DFT-r2SCAN gives SnGeSb₄S₈ in R3̄m, No. 166 a m_e* of 0.25 m_0.
DFT-PBEsol gives Sc2AsPO8 in I-4m2 (+0.75% biaxial strain in the (001) plane) (remark: doubtful) a m_e* of 0.90 m_0.
DFT-r2SCAN gives Ti₂N₂ClBr in Pmm2, No. 25 (remark: doubtful) a m_e* of 0.42 m_0.
SCAN predicts that GeSiO4 in P321 (+2% biaxial strain in the (0001) plane) has a m_e* of 0.57 m_0.
DFT-r2SCAN gives Mg₂CdZnSe₄ in P3m1, No. 156 a m_e* of 0.16 m_0.
AM05 predicts that NaCuNb₂O₆ in R3, No. 146 (remark: doubtful) has a m_e* of 1.51 m_0.
mBJ predicts that YSi₂TaO₈ in I4̄m2, No. 119 has a m_e* of 2.95 m_0.
BLYP+D3 predicts that Al3AsSb2 in P3m1 has a m_e* of 0.21 m_0.
revPBE predicts that PbSrSn2O6 in I-42m has a m_e* of 0.44 m_0.
DFT-r2SCAN predicts that LaYLuScO6 in R3 has a m_e* of 0.62 m_0.
optB88-vdW predicts that Ga₂AlP₂As in P3m1, No. 156 has a m_e* of 0.11 m_0.
LDA (VWN) predicts that ScAl5N6 in C2/m (+2% uniaxial strain along [010]) has a m_e* of 0.49 m_0.